DFT results

We ran r²SCAN on r²SCAN+rVV10 geometries on a surface Zn atom (bonded to 4 O, and to F of the adsorbate; 1.1 Å below the adsorbate-free surface's top heavy atom) beside intact adsorbed ClF3 on hydroxylated wurtzite ZnO(0001) surface with 5.6 OH per nm² in bridge sites (adsorption density 0.92 nm⁻²) (remark: the slab has an unscreened polarization field; partly dissociated, with a bond stretched by over 18%; at best metastable, as a reacted form is lower; a bond of the surface opens) and found that its Bader charge of Zn (ground state) is 1.35 e and its Bader charge of Zn (with the core hole, counting its charge) is 1.94 e.